Within r²SCAN+rVV10, the etch step CH3Cl(g) → CH3 (on 3 Nb) + Cl (on 3 Nb) (CH3Cl breaking its C-Cl bond) on Nb(110) at zero adsorbate coverage (simulation cell with a 1.23 nm² cross-section parallel to the surface) (remark: not checked against measurements; a structure isn't fully relaxed) is found to have an activation barrier (from the adsorbed state) of 0.02 eV, a transition-state energy (relative to the separated reactants) of -0.84 eV and a reverse barrier of 3.35 eV.

One Ar atom in amorphous silicon oxyfluoride (SiOF) whose F atomic fraction is 7% (represented by Si$_{36}$F$_8$O$_{68}$) (at the migration bottleneck of one glass model, inside a ring with 11 Si and 11 O members, centred 2.1 Å from the nearest atom before gas insertion, tightest contact 2.78 Å from guest Ar to host O) was studied in PBE0-D3(BJ) on r²SCAN+rVV10 geometries (remark: not checked against measurements; the glass is a bond-switching model), where its barrier to permeation (highest point of the easiest path through the glass, relative to the free gas) equals 0.76 eV and its barrier to diffusion (highest point of the easiest path through the glass, relative to the lowest site) equals 0.97 eV.

the unimolecular gas-phase decomposition of RuI(CO)$_3$ to RuI(CO)$_2$ + CO was studied in B2GP-PLYP-D3(BJ)//ωB97X-D3(BJ) (remark: not checked against measurements), where its bond dissociation energy at 0 K equals 1.40 eV.

A C atom (in a molecule with no bond to the surface; bonded to H, 2 C and Hf; one of 8 alike) of intact adsorbed Hf(MeCp)2Me(OMe) on α-cristobalite SiO$_2$(101) slab with single (Q3) silanols at a coverage of 4.9 nm⁻² (surface coverage 0.61 nm⁻²) was studied in r²SCAN on r²SCAN+rVV10 geometries, where its Bader charge of C (ground state) equals -0.18 e, its Bader charge of C (with the core hole, counting its charge) equals -1.29 e, its adsorbate's gain of Bader electrons with the core hole (which overstates the charge transfer) equals 0.05 and its range of the initial-state C 1s shifts over the like atoms (highest less lowest) equals 0.24 eV.

A C atom (bonded to 3 H and C; one of 2 alike) of gaseous tris(dimethylamido)(isopropyl)tin (Sn(iPr)(NMe2)3) (single molecule in vacuum) was studied in r²SCAN ΔSCF on r²SCAN+rVV10 geometries, where its core-level C 1s binding energy (from the vacuum level, calibrated to one measured line) equals 290.43 eV, its core-level C 1s binding-energy shift (relative to C bonded to 4 H in gaseous CH4) equals -0.41 eV, its initial-state part of the C 1s shift (relative to C bonded to 4 H in gaseous CH4) equals 0.52 eV and its final-state (screening) part of the C 1s shift (relative to C bonded to 4 H in gaseous CH4) equals -0.93 eV.

Within r²SCAN, an O atom (neighbours Ga at 1.85 Å (which has 4 O), Ga at 1.90 Å (4 O), Zn at 2.16 Å (4 O), Ga at 2.17 Å (4 O); 2.48 Å from the defect) at an O vacancy holding one H (charge 0; as H on metal; the missing O was bonded to 2 Ga and 1 Zn; nearest metals Ga at 1.8 Å, Zn at 2.0 Å, Ga at 2.2 Å, Ga at 2.6 Å and Ga at 2.8 Å) in amorphous ternary oxide containing gallium and zinc in a mole ratio of 5 to 1 (remark: a learned potential made the glass; this form is never the stable one in HSE06) is found to have a net s spin on the atom (in its PAW sphere) of 0.007 electrons and a net p spin on the atom (in its PAW sphere) of 0.030 electrons.

An In atom (with a share of the trapped electrons; neighbours O at 2.07, 2.11 and 2.12 Å; nearest metal In at 2.77 Å; 1.46 Å from the defect) at an O vacancy (charge 0; the missing O was bonded to 3 In and 1 Zn; nearest metals In at 1.5 Å, In at 2.0 Å, Zn at 2.8 Å, In at 2.8 Å and In at 3.3 Å) in amorphous InGaZnO4 of low density (5.24 g/cm³) was studied in HSE06 ΔSCF on r²SCAN geometries (remark: not checked against measurements; a learned potential made the glass), where its core-level In 3d binding-energy shift (relative to its element's mean in the defect-free film) equals -0.19 eV.

Within RPBE//rev-vdW-DF2, CH$_3$C-covered Co/Si-terminated CoSi(100) (1.17 nm² of surface per periodic cell) (remark: not checked against measurements) is found to have a mean formation energy per adsorbate (0.9 per nm², against CH4(g) and H2(g)) of 2.60 eV, a mean formation energy per adsorbate (2.6 per nm², against CH4(g) and H2(g)) of 2.54 eV, a mean formation energy per adsorbate (4.3 per nm², against CH4(g) and H2(g)) of 2.69 eV, a mean formation energy per adsorbate (5.1 per nm², against CH4(g) and H2(g)) of 2.73 eV, a mean formation energy per adsorbate (6.0 per nm², against CH4(g) and H2(g)) of 2.90 eV and a mean formation energy per adsorbate (6.8 per nm², against CH4(g) and H2(g)) of 3.03 eV.